Computed values

HfCp2Me2 adsorbed on amorphous SiO2 with 2.1 OSiMe3 and 2.1 OH per nm², coverage 0.69 per nm², intact / rev-vdW-DF2//r²SCAN+rVV10 (remark: not checked against measurements; one small patch, and a learned potential made the glass; the surface is metastable, as it has a lower form) / adsorption energy, defined as E(adsorbate/surface) − E(surface) − E(free adsorbate): -0.73 eV
CH3 adsorbed on Ir(211) / r²SCAN+rVV10//rev-vdW-DF2 (remark: the same calculation in rev-vdW-DF2 missed its lab check) / energy of adsorption (negative = exothermic): -2.73 eV / formation energy referenced to gas-phase CH4 and H2: -0.39 eV
pyridine adsorbed on bare GaN(10-10), coverage 1.01 per nm², intact / ωB97M-V//r²SCAN+rVV10 (remark: not checked against measurements) / adsorption energy, defined as E(adsorbate/surface) − E(surface) − E(free adsorbate): -1.71 eV
H2O/Si(100)-(2×1) with NH2 and H on opposite ends of each dimer and every NH2 on the same side of the row, coverage 0.85 per nm², intact / rev-vdW-DF2//r²SCAN+rVV10 (remark: not checked against measurements) / adsorption energy, defined as E(adsorbate/surface) − E(surface) − E(free adsorbate): -0.50 eV
C2H2* on Si-terminated TiSi(210) (cell axes b < c < a) / RPBE//rev-vdW-DF2 (remark: the same calculation in rev-vdW-DF2 missed its lab check) / energy of adsorption (negative = exothermic): -1.79 eV / formation energy referenced to gas-phase CH4 and H2: 2.74 eV
HCOOH/hydroxylated bixbyite Y2O3(111), bridging OH density 3.1 nm⁻², coverage 0.52 per nm², intact / RPBE-D3//r²SCAN+rVV10 (remark: not checked against measurements; at best metastable, as a reacted form is lower in r2SCAN+rVV10) / adsorption energy, defined as E(adsorbate/surface) − E(surface) − E(free adsorbate): -0.91 eV
Ni(acac)2 precursor on hydroxylated α-Al2O3(0001) (bridging OH density 15.3 per nm²), coverage 0.73 per nm², intact / ωB97M-V//r²SCAN+rVV10 (remark: not checked against measurements) / adsorption energy, defined as E(adsorbate/surface) − E(surface) − E(free adsorbate): -1.81 eV
Ti(C6H6)2 adsorbed on Al-terminated γ-TiAl(110) / r²SCAN+rVV10//rev-vdW-DF2 (remark: the same calculation in rev-vdW-DF2 missed its lab check; the slab's lower magnetic state isn't used) / energy of adsorption (negative = exothermic): -0.75 eV / formation energy with Ti(s), CH4(g) and H2(g) as reference states: 13.57 eV
SiCl4 adsorbed on Co/Si-terminated CoSi2(110) / rev-vdW-DF2 (remark: this method missed its lab check) / energy of adsorption (negative = exothermic): -0.42 eV / energy of formation from HCl(g), SiH4(g) and H2(g): -3.58 eV
SiH2(NHtBu)2 adsorbed on fluorinated monoclinic ZrO2(-111), with 18.0 F per nm², coverage 0.75 per nm², intact / RPBE-D3//r²SCAN+rVV10 (remark: not checked against measurements; the surface is metastable, as it has a lower form; a bond of the surface opens) / adsorption energy, defined as E(adsorbate/surface) − E(surface) − E(free adsorbate): -0.94 eV
HfCl4 adsorbed on GaAs(110) with one OH on each top Ga and one H on each top As, coverage 0.74 per nm², intact / r²SCAN+rVV10 (remark: not checked against measurements; the surface is metastable, as it has a lower form; at best metastable, as a reacted form is lower in r2SCAN+rVV10) / adsorption energy, defined as E(adsorbate/surface) − E(surface) − E(free adsorbate): -1.73 eV
CH3CHO(ads) on NiSi(111) with Ni/Si termination / RPBE//rev-vdW-DF2 (remark: the same calculation in rev-vdW-DF2 missed its lab check) / energy of adsorption (negative = exothermic): -1.24 eV / energy of formation from CH4(g), H2O(g) and H2(g): 1.46 eV